1. H-terminated Si$_{0.5}$Ge$_{0.5}$(100)-(2×1) (one H per dimer atom), reaction MoF6 → MoF5* + F* (opening one of the surface's Si-Ge bonds), in-plane cell area 1.22 nm²: HSE06-D3(BJ)//r2SCAN+rVV10 (remark: r2SCAN+rVV10 missed its lab check on barriers; a spin crossing wasn't calculated; from a constrained structure, not a true saddle; its electronic state is in doubt; one random arrangement of the alloy; the path was followed in a higher electronic state) transition-state energy referenced to the reactants at infinite separation -0.15 eV
2. bare (110) face of tungsten, reaction [C8H17S]* + Mo(CO)6 → [C8H17S]Mo(CO)5* + CO at a full inhibitor layer of 1-octanethiol (bound by OctSH → C8H17S* + ½ H2; 6.1 per nm²), in-plane cell area 1.48 nm²: rev-vdW-DF2//r2SCAN+rVV10 (remark: not checked against measurements; from a constrained structure, not a true saddle) transition-state energy referenced to the reactants at infinite separation 4.62 eV, ΔE‡ (from the adsorbed state) 4.87 eV
3. bare (111) face of copper, reaction AlEt3 → AlEt2* + Et* (AlEt3 = triethylaluminium) at a full inhibitor layer of butanethiol (bound by BuSH → C4H9S* + ½ H2; 6.1 per nm²), in-plane cell area 1.48 nm²: rev-vdW-DF2//r2SCAN+rVV10 (remark: not checked against measurements; a higher saddle may lie on the way; a surface atom is drawn up, over an unknown barrier; an inhibitor lifts off the surface, over an unknown barrier; includes a rearrangement of the surface; the inhibitors move aside, over an unknown barrier; the top may be a constrained point on the way into the layer) transition-state energy referenced to the reactants at infinite separation 1.83 eV, ΔE‡ shift of the TS level by the inhibitor (inhibited − uninhibited, best site on each) 2.69 eV
4. bare TiN(100), reaction [C5H7O2]* + Mo(cht)(CO)3 → [C5H7O2]Mo(cht)(CO)2* + CO (Mo(cht)(CO)3 = tricarbonyl(cycloheptatriene)molybdenum) at a full inhibitor layer of acetylacetone (enol) (bound by Hacac → C5H7O2* + ½ H2; 3.4 per nm²), less one molecule per cell,, 1.78 nm² cell: rev-vdW-DF2//r2SCAN+rVV10 (remark: not checked against measurements; a spectator ligand has slipped on or left its metal) transition-state energy referenced to the reactants at infinite separation 1.43 eV, ΔE‡ (from the adsorbed state) 1.68 eV, ΔE$_{rxn}$ (separated reactants → adsorbed products) 0.84 eV, reaction energy from the separated reactants to the separated products 1.58 eV
5. a-HfO$_{2}$ slab with 6.7 surface OH per nm², reaction [C8H11O2Si]* + HfCp(NMe2)3 → NMe2* + [C8H11O2Si]Hf(C5H5)(NMe2)2* (HfCp(NMe2)3 = (cyclopentadienyl)tris(dimethylamido)hafnium) at a full inhibitor layer of trimethoxy(phenyl)silane (bound by SiPh(OMe)3 + H* → SiC8H11O2* + CH4O; 2.5 per nm²), in-plane cell area 1.19 nm²: ωB97M-V//r2SCAN+rVV10 (remark: not checked against measurements; from a constrained structure, not a true saddle; one patch of a glass that a learned potential made) transition-state energy referenced to the reactants at infinite separation 2.86 eV, ΔE‡ (from the adsorbed state) 3.77 eV
6. a-SiO$_{2}$ slab with 4.1 surface OH per nm², reaction [C8H18O3P]* + Ru(tmm)(CO)3 → [C8H18O3P]Ru(tmm)(CO)2* + CO (Ru(tmm)(CO)3 = tricarbonyl(trimethylenemethane)ruthenium) at a full inhibitor layer of octylphosphonic acid (bound by OctPO3H2 + OH* → PC8H18O3* + H2O; 4.1 per nm²), less one molecule per cell,, in-plane cell area 1.45 nm²: rev-vdW-DF2//r2SCAN+rVV10 (remark: not checked against measurements; an unconfirmed saddle; one patch of a glass that a learned potential made; the reference layer relaxed to a lower form; the slab has a lower form) transition-state energy referenced to the reactants at infinite separation 1.75 eV, ΔE‡ (from the adsorbed state) 2.27 eV
7. bare Ru(0001), reaction [C8H17O3P]H* + HfCp(NMe2)3 → [C8H17O3P]Hf(C5H5)(NMe2)2* + HNMe2 (HfCp(NMe2)3 = (cyclopentadienyl)tris(dimethylamido)hafnium) at a full inhibitor layer of octylphosphonic acid (bound by OctPO3H2 → PC8H18O3* + ½ H2; 5.7 per nm²), less one molecule per cell,, 1.57 nm² cell: rev-vdW-DF2//r2SCAN+rVV10 (remark: not checked against measurements; from a constrained structure, not a true saddle; the reference layer relaxed to a lower form) transition-state energy referenced to the reactants at infinite separation 6.76 eV, ΔE‡ (from the adsorbed state) 7.42 eV
8. wurtzite-phase ZnO(0001) hydroxylated to a coverage of 5.6 bridge-bonded OH per nm², reaction [C6H6N]* + Ru(EtCp)2 → EtCp* + [C6H6N]Ru(EtCp) (Ru(EtCp)2 = bis(ethylcyclopentadienyl)ruthenium) at a full inhibitor layer of aniline (bound by aniline + OH* → C6H6N* + H2O; 4.9 per nm²), in-plane cell area 1.44 nm²: optB88-vdW//r2SCAN+rVV10 (remark: not checked against measurements; a surface atom is drawn up, over an unknown barrier; from a constrained structure, not a true saddle; the polar slab has an unscreened field) transition-state energy referenced to the reactants at infinite separation 4.59 eV, ΔE‡ (from the adsorbed state) 5.57 eV